Simulation summary

When Hf2AsS2 (R-3m) is calculated with r²SCAN+rVV10, the E$_{f}$ is -1.50 eV per atom.
When the Sr-Pt-Sn compound Sr$_{3}$Pt$_{2}$Sn$_{3}$ (Cmcm, #63) is calculated with DFT (r2SCAN), the elastic constant C$_{11}$ is 105 GPa, the elastic constant C$_{12}$ is 43.7 GPa, the elastic constant C$_{13}$ is 46.6 GPa, the elastic constant C$_{22}$ is 66.9 GPa, the elastic constant C$_{23}$ is 35.2 GPa and the elastic constant C$_{33}$ is 85.6 GPa.
When CaO$_{6}$PtTe (P-31c, #163) is calculated with DFT (r2SCAN), the volume per atom is 13.1 Å^3/atom.
We ran r²SCAN+U+rVV10 on NiSnF6·6H2O (R-3) and found that its J$_{s}$ is 0.089 T.
We ran DFT (r2SCAN) on Mg3Pd2Zn4 (C2/m) and found that its occupation n_4d per Pd atom is 9.6, its palladium 4d band centre (filled states only, Fermi level at zero) is -3.45 eV, its occupation n_3d per Zn atom is 10 and its zinc 3d band centre (filled states only, Fermi level at zero) is -7.55 eV.
We ran DFT (r2SCAN) on Nd1 P2 Rh2 (No. 129) and found that its shear modulus is 73.5 GPa, its Young's modulus E is 193 GPa, its Poisson's coefficient ν is 0.31, its calculated density is 8.30 g/cm³, its bulk modulus is 169 GPa and its universal anisotropy index A^U is 0.09.
When the 193Ir Mössbauer spectrum of Ti-Ir-Au-Zn compound TiIrAuZn (P4mm, #99) is calculated with DFT (r2SCAN), the δ(Ir) relative to metallic Ir is 0.70 mm/s.
When the scandium manganese copper carbide Sc$_{2}$MnCuC (P4/mmm, #123) is calculated with DFT (r2SCAN), the mean atoms-in-molecules (AIM) charge on Sc is 1.60 e, the mean atoms-in-molecules (AIM) charge on Mn is 0.32 e, the mean atoms-in-molecules (AIM) charge on Cu is -1.46 e and the mean atoms-in-molecules (AIM) charge on C is -2.06 e.